| Formula | Symmetry | System | Functional | Remark | Result |
|---|---|---|---|---|---|
| HfWSi | Pnma | Al_Si, 1 in 8 | hybrid DFT (HSE06) | - | substitutional energy 1.06 eV |
| ordered CdS0.6Se0.2Te0.2 | Imm2 | - | Stillinger-Weber (force field) | - | average volume per atom 27.0 Å^3/atom |
| Hf2SnSe6 | P-31m | 2D slab, 1 layer | TASK | - | E_vac − E_CBM 5.30 eV |
| LaAuAl5Ga | P4mm | - | r2SCAN-L | - | DOS within ~0.4 eV of EF 0.275 states/eV per atom |
| SrGaAlSe4 (101) surface | P4/nbm | 7.2 Å film | HSE12 | - | computed smallest direct gap 3.225 eV |
| ordered YCd0.5Mg0.5AsO | P-4m2 | - | DFT-LDA | - | harmonic average of the effective mass of holes over crystal directions 0.389 m_0 |
| TiIn2 | Cmmm | - | DFT (PBEsol) | - | DOS within ~0.2 eV of EF 0.517 states/eV per atom |
| ordered Cd0.2Hg0.4Zn0.4S | Cm | - | hybrid DFT (HSE06) | - | computed band gap 1.63 eV |
| Ge2SbS3 | P-1 | Se substituting for Sb, 1 in 6 | DFT (r2SCAN) | - | DOS within ~0.4 eV of EF 0.171 states/eV per atom |
| La3Ag4Sn2Ge2 (110) surface | C2/m | 19.4 Å film | hybrid DFT (HSE06) | - | electron work function 3.57 eV |
| PtSi3P2 | P1 | - | DFT (r2SCAN) | - | length of lattice vector a 4.867 Å; b 5.501 Å; unit cell dimension c 8.106 Å |
| HfSn2S2Se4 | - | Vac_S× in a sheet, 27-atom cell, from the pure elements | DFT-LDA | doubtful: it includes the strain energy of another functional's geometry | formation energy 1.11 eV |